2H-chromium disulfide was studied in DFT (LDA), where its lowest ω_opt(Γ) (< 0 if imaginary) equals 23.24 cm-1.
Within DFT-PBEsol, KLiBe2Sb2 (space group P-3m1, no. 164) is found to have a lowest ω_opt(Γ) (< 0 if imaginary) of 46.79 cm-1.
Cu3AsS4 (space group P-43m) (at 0.5 GPa) was studied in SevenNet-0 (machine-learned potential), where its lowest ω_opt(Γ) (< 0 if imaginary) equals 52.95 cm-1.
MnFeCoSn (space group Pmmm, no. 47) was studied in DFT-PBEsol, where its lowest ω_opt(Γ) (< 0 if imaginary) equals 119.1 cm-1.
Within DFT (r2SCAN), sodium dititanate (space group C2/m, no. 12) is found to have a lowest ω_opt(Γ) (< 0 if imaginary) of -53.13 cm-1, a one-third of the trace of the high-frequency dielectric tensor of 3.442 and a long-wavelength index of refraction (isotropic average) of 1.855.
Within DFT-PBEsol, InGa2PAs2 (space group P3m1, no. 156) is found to have a lowest ω_opt(Γ) (< 0 if imaginary) of 43.57 cm-1, an average lattice thermal conductivity at 300 K of 15.75 W/m·K, a basal-plane (⊥ c) lattice thermal conductivity at T = 300 K of 17.09 W/m·K, a c-axis lattice thermal conductivity at 300 K of 13.06 W/m·K and a direction-averaged lattice contribution to the thermal conductivity at 300 K with every element isotopically pure of 15.90 W/m·K.
Within DFT-PBEsol, MgAg2SnSe3Te (space group Cm, no. 8) is found to have a lowest ω_opt(Γ) (< 0 if imaginary) of 28.91 cm-1.
Within hybrid DFT (HSE06), Ba2CuO2F2 (space group I4/mmm, no. 139) (+5.4% shear strain between [110] and [001]) is found to have a lowest ω_opt(Γ) (< 0 if imaginary) of 81.34 cm-1.